Calculated properties

formula	symmetry	method	cell volume per atom [Å³/atom]
Mn4GaAlO7	P63/mmc	PBE+U	12.4
PbSe₄SnZn	I4̄	r2SCAN meta-GGA	31.5